Simulation summary

Calculations on a sheet of SnSO4 (Pnma) (2 layers) with r²SCAN+rVV10 yield an E_vac − E_CBM of 4.2 eV.
Calculations on an atomically thin sheet of In5GaTe2Se4 with PBE yield an E_vac − E_CBM of 4.2 eV.
With r²SCAN+D3(BJ), we obtain for an atomically thin sheet of monoclinic BiSbTe3 (C2/m, No. 12) (2-layer stack) an E_vac − E_CBM of 4.2 eV.
With LDA, we obtain for a rock-salt burnt lime(001) slab (film thickness 9.7 Å) an E_vac − E_CBM of 1.1 eV. Experimentally, CaO (Fm-3m) has an electron affinity of 0.8 eV (approximate).
Calculations on an atomically thin sheet of 2H-gallium monosulfide (4-layer stack) with r²SCAN+D4 yield an E_vac − E_CBM of 3.9 eV.
With HSE06@PBE, we obtain for an orthorhombic ordered ZnSe0.5Te0.5(100) slab (Pmn21, No. 31) (film thickness 4.1 Å) an E_vac − E_CBM of 2.7 eV.
Calculations on a sheet of W2S3Se (Cm) (2 layers) with rev-vdW-DF2 yield an E_vac − E_CBM of 3.7 eV.
Calculations on an ilmenite-type nickel titanium trioxide(0001) slab (film thickness 18.4 Å) with PBEsol+U yield an E_vac − E_CBM of 6.7 eV.
Calculations on an atomically thin sheet of hexagonal indium(II) telluride (InTe) (P63/mmc, No. 194) (3-layer stack) with LDA yield an E_vac − E_CBM of 4.6 eV.
Calculations on a monoclinic Be2CdZnTe3Se(010) slab (Cm, No. 8) (film thickness 6.2 Å) with r2SCAN yield an E_vac − E_CBM of 3.8 eV.
With PBE, we obtain for an atomically thin sheet of ordered PdTe0.5Se1.5 (remark: doubtful) an E_vac − E_CBM of 4.0 eV.
With HSE06@PBE, we obtain for an atomically thin sheet of monoclinic ordered InTe0.5Se0.5 (C2/m, No. 12) (1L) an E_vac − E_CBM of 3.5 eV.
With PBEsol, we obtain for an orthorhombic strontium zirconium trioxide(001) slab (Pnma, No. 62) (film thickness 8.6 Å) an E_vac − E_CBM of 2.3 eV.
Calculations on a trigonal ordered InAs0.5P0.5(11-20) slab (P3m1, No. 156) (film thickness 8.4 Å) with PBE0@PBE yield an E_vac − E_CBM of 3.5 eV.
Calculations on the (110) surface of AlN (F-43m) (9.2 Å film) with r2SCAN yield an E_vac − E_CBM of 2.6 eV. Experiment gives AlN (wurtzite, P63mc) an electron affinity of 1.9 eV (298 K).
With WC, we obtain for a monoclinic GaAlNP(010) slab (Cm, No. 8) (film thickness 7.0 Å) an E_vac − E_CBM of 3.9 eV.
With revTPSS, we obtain for an atomically thin sheet of 2H-WSSe (4-layer stack) (remark: doubtful: the smearing may have much effect on the result) an E_vac − E_CBM of 3.4 eV.
With PBE+D3(BJ), we obtain for an atomically thin sheet of monoclinic HfPtS2Se2 (Pm, No. 6) (1L) (remark: doubtful) an E_vac − E_CBM of 4.7 eV.
Calculations on the (11-20) surface of Al4P3As (R3m) (3.9 Å film) with PBE yield an E_vac − E_CBM of 3.7 eV.
Calculations on a sheet of SnSSe (Cm) (2 layers) with PBE+D3 (remark: doubtful) yield an E_vac − E_CBM of 5.3 eV.
Calculations on an orthorhombic TiGeO4(010) slab (Cmmm, No. 65) (film thickness 6.4 Å) with r2SCAN yield an E_vac − E_CBM of 6.0 eV.
Calculations on the (11-20) surface of YAlO3 (R-3c) (8.0 Å film) with r2SCAN yield an E_vac − E_CBM of 2.1 eV.
Calculations on an atomically thin sheet of ordered Sn0.5Ge0.5S2 with HSE06@PBE yield an E_vac − E_CBM of 4.2 eV.
Calculations on the (11-20) surface of MgZnO2 (R3m) (6.5 Å film) with r2SCAN yield an E_vac − E_CBM of 3.2 eV.
Calculations on an atomically thin sheet of monoclinic ordered In0.5Ga0.5Se (Cm, No. 8) (1L) with r2SCAN (remark: doubtful) yield an E_vac − E_CBM of 4.1 eV.
Calculations on the (11-20) surface of MgScGaO4 (R3m) (6.6 Å film) with PBE yield an E_vac − E_CBM of 2.4 eV.
Calculations on an atomically thin sheet of monoclinic CdMnCl4 (C2/m, No. 12) (2-layer stack) with LDA yield an E_vac − E_CBM of 4.7 eV.
With HSE06@PBE, we obtain for the (110) surface of zinc-blende CdTe (F-43m) (9.1 Å film) an E_vac − E_CBM of 3.5 eV. Experimentally, CdTe (cubic, F-43m) has an electron affinity of 4.28 eV.
Calculations on a sheet of 1T-SnSe2 (P-3m1) (5 layers) with HSE06@PBE yield an E_vac − E_CBM of 5.2 eV. Measurements on SnSe2 (P-3m1) find an electron affinity of 5.18 eV (n-type).
With PBEsol, we obtain for a (11-20) slab of rhombohedral potassium bismuth disulfide (KBiS2) (R-3m, No. 166) (film thickness 10.2 Å) an E_vac − E_CBM of 3.2 eV.
With LDA, we obtain for a rhombohedral InGaPSb(11-20) slab (R3m, No. 160) (film thickness 4.2 Å) an E_vac − E_CBM of 4.0 eV.
Calculations on a tetragonal InGaAl2N4(100) slab (I-4, No. 82) (film thickness 9.1 Å) with PBEsol yield an E_vac − E_CBM of 4.3 eV.